Simulation summary

| formula | symmetry | system | experiment | method | bulk modulus B [GPa] |
|---|---|---|---|---|---|
| Sc8FeCu2 | C2/m, monoclinic | - | - | MACE-MPA-0 (machine-learned potential) | 72 |
| AuZnAs | P63mc, hexagonal | - | - | PET-OMat-S (machine-learned potential) | 66 |
| RuNi3Cu4 | P-4m2, tetragonal | - | - | PET-OMat-S (machine-learned potential) | 174 |
| Ca2ZnO3 | Immm, orthorhombic | - | - | MACE-MPA-0 (machine-learned potential) | 117 |
| Hg5ZnSe5Te | P3, trigonal | - | - | Stillinger-Weber (force field) | 53 |
| Sc2PtCu2 | I4/mmm, tetragonal | - | - | MACE-MPA-0 (machine-learned potential) | 113 |
| Ca2Pt2In | Immm, orthorhombic | - | - | DFT (PBEsol) | 84 |
| LiNbO3 | R-3c, rhombohedral | on the lattice of LiUO3 | unstrained LiNbO3 (R3c): bulk modulus 112 GPa | SevenNet-l3i5 (machine-learned potential) | 61 |
| MgYNO | Pca21, orthorhombic | on the lattice of MgLaNO | - | DFT (PBEsol) | 44 |
| SrPt3B | P4mm, tetragonal | on the lattice of CaPt3B | - | r2SCAN meta-GGA | 202 |
| B2PSb | R3m, rhombohedral | - | - | r2SCAN meta-GGA | 128 |
| Mg2Y2O5 | P63/mmc, hexagonal | on the lattice of Mg2Sc2O5 | - | DFT (PBEsol) | 217 |
| VIr4Pd3 | I4/mmm, tetragonal | - | - | PET-OMat-S (machine-learned potential) | 250 |
| Rb3ClBr2 | P-3m1, trigonal | - | - | HSE06 hybrid DFT | 13 |
| HfZr7C4N | R3m, rhombohedral | - | - | r2SCAN meta-GGA | 164 |
| RhCo3Ni | Imm2, orthorhombic | - | - | MACE-MPA-0 (machine-learned potential) | 216 |